DFT results

1. clean c-TaN(100) with a distorted structure, surface Ta atom (bonded to 5 N, and to N of the adsorbate; 0.5 Å below the adsorbate-free surface's top heavy atom) beside reacted SiMe3(NMe2) (split into C3H9Si (on N) and C2H6N (on Ta)), adsorbed at an areal density of 0.65/nm²: r2SCAN ΔSCF on r2SCAN+rVV10 geometries (remark: its lab check passed, but had no case like this; the thin slab distorts; the surface is metastable, as it has a lower form; the slab is probably too thin, so it may be 0.4 eV off; its calibration, in a metal, may not carry over; other products may be lower) core-level Ta 4f7/2 binding energy (from the Fermi level, calibrated to one measured line) 23.88 eV